Calculated properties

PET-OMat-S+D3(BJ) (machine-learned potential) gives CuC4N6 (P42/mnm) (on the lattice of MnC4N6) an isotropic shear modulus μ (Hill approximation) of 8.91 GPa, a Young's modulus E in the Hill approximation of 22.31 GPa, an elastic stiffness coefficient c11 of 5.75 GPa, an elastic stiffness coefficient c12 of 4.56 GPa, an elastic stiffness coefficient c13 of 7.59 GPa and an elastic stiffness coefficient c33 of 172.2 GPa. MACE-MPA-0 (machine-learned potential) predicts that Au2CuIn (P4/mmm) has an isotropic shear modulus μ (Hill approximation) of 17.04 GPa, a Young's modulus E in the Hill approximation of 48.49 GPa, an elastic stiffness coefficient c11 of 126.8 GPa, an elastic stiffness coefficient c12 of 86.74 GPa, an elastic stiffness coefficient c13 of 98.07 GPa and an elastic stiffness coefficient c33 of 128.0 GPa. DFT-PBEsol gives double perovskite Ba2MgWO6 an isotropic shear modulus μ (Hill approximation) of 81.79 GPa, a Young's modulus E in the Hill approximation of 204.4 GPa, an elastic stiffness coefficient c11 of 224.4 GPa, an elastic stiffness coefficient c12 of 91.57 GPa and an elastic stiffness coefficient c44 of 94.03 GPa. DFT-PBEsol predicts that VSnO4 (Pmn21) has an isotropic shear modulus μ (Hill approximation) of 44.30 GPa, a Young's modulus E in the Hill approximation of 109.2 GPa, a maximum spin magnetic moment on a single atom of 0.866 Bohr magnetons, a polycrystalline Poisson's ratio ν (Hill average) of 0.232, a longitudinal sound speed in the polycrystalline material of 4.878 km/s and a speed of sound (shear waves, polycrystal) of 2.882 km/s.